Simulation summary

Task: estimate the HSE06 on r2SCAN geometries result for an O atom (bonded to 1 Ga and 2 Zn; 3.39 Å from the defect) at an O vacancy holding two H (charge 0; as two H on metals; the missing O was bonded to 3 Ga; nearest metals Ga at 1.6 Å, Ga at 2.1 Å, Ga at 2.8 Å, Ga at 2.9 Å and Zn at 3.3 Å) in amorphous InGaZnO4 quenched at 3 K/ps (remark: such values missed their lab check; a learned potential made the glass; includes a lasting rearrangement of the glass).
Answer: ¹⁷O C_Q -4.61 MHz